Computed values

r²SCAN+rVV10//rev-vdW-DF2 predicts that Mo(C6H6)2* → Mo(C6H6)* + C6H6* on Mo(110) precovered with 4.6 H atoms/nm² (slab cell with a surface area of 1.75 nm²) (remark: the same calculation in rev-vdW-DF2 missed its lab check on clean surfaces' barriers; a lower path, on which other bonds change too, may exist; the path may rise further; any barrier to entering the layer is left out; only an estimate, as no saddle converged) has an energy of the transition state relative to the gas-phase reactant of -1.08 eV.

HSE06 on r²SCAN geometries gives an O atom (neighbours Ga at 1.82 Å (which has 3 O), Zn at 1.96 Å (4 O), In at 2.06 Å (4 O); 2.75 Å from the defect) at an O vacancy holding one H (charge 0; as H on metal; the missing O was bonded to 2 In and 1 Ga; nearest metals Ga at 1.8 Å, In at 2.2 Å, In at 2.4 Å, Ga at 3.3 Å and Zn at 3.3 Å) in amorphous InGaZnO4 of low density (4.75 g/cm³) (remark: a learned potential made the glass; it may ionize in a larger cell; this form is never the stable one in HSE06) a net s spin on the atom (in its PAW sphere) of 0.008 electrons and a net p spin on the atom (in its PAW sphere) of 0.026 electrons.

r²SCAN+rVV10//rev-vdW-DF2 gives the elementary step C2H6* + * → C2H5* + H* on θ-CuAl2(001) with Al termination (remark: the same calculation in rev-vdW-DF2 missed its lab check) an activation barrier from the adsorbed reactant of 1.32 eV and an energy of the transition state relative to the gas-phase reactant of 1.12 eV.

LC-ωPBE-D3(BJ)/SMD//B3LYP-D4 with no outer waters predicts that the aqueous conversion of [In(C3H3O4)(H2O)5]²⁺ (octahedral, singlet, ligand bound by 1 carboxyl O, protonated at carboxyl O) to [In(C3H3O4)(H2O)5]²⁺ (pentagonal bipyramidal, singlet, ligand bound by 2 carboxyl O, protonated at carboxyl O) (ligand, in any protonation state: malonate) (remark: not checked against measurements) has a standard Gibbs energy change at 25 °C of 12.9 kJ/mol.

GGA-PBEsol predicts that the band of the bend of GeH bonded to three Si (2 modes per cell) at the reacting site after the step SiH4(g) → SiH3* + H* (at neighbouring atoms of two dimers in one row (bare Ge and bare Ge)) on (2×1) reconstruction of clean Si(001) (2.4 nm² per periodic cell) (remark: the product may have lower forms) has a harmonic wavenumber (intensity-weighted mean) of 541 cm-1.

HSE06 ΔSCF on r²SCAN+rVV10 geometries predicts that a C atom (in a molecule with no bond to the surface; bonded to 3 H and C; one of 2 alike) of intact adsorbed Hf(MeCp)2Me(OMe) on α-cristobalite SiO2(101) surface with 4.9 single silanol groups per nm² (adsorbate coverage of 0.61 per nm²) (remark: its lab check passed, but had no case like this) has a core-level C 1s binding energy (from the vacuum level of the adsorbate-free surface, calibrated to one measured line) of 290.23 eV.

PBEsol ΔSCF on HSE06+D3(BJ) geometries gives an O atom (bonded to 3 Hf at 2.15 to 2.31 Å; 0.0 Å from the defect's centre; 2.0 Å into the amorphous HfO2 from the interface) at an O dangling bond (backed by three Hf) (charge -1; 2.0 Å into the amorphous HfO2 from the interface) in a stack of non-crystalline HfO2 on top of a single WS2 monolayer (remark: atoms' shifts narrowly missed their lab check; one small model of the interface) a core-level O 1s binding-energy shift (relative to the same atom without the defect) of -2.30 eV, an initial-state part of the O 1s shift (relative to the same atom without the defect) of -1.54 eV and a final-state (screening) part of the O 1s shift (relative to the same atom without the defect) of -0.76 eV.

rev-vdW-DF2 gives the Mo2N(001) slab (β phase, Mo/N termination) with CH2C(CH)NH2 adsorbed (remark: the program warned about an electronic state) a longest N-H bond length within the adsorbate of 1.03 Å.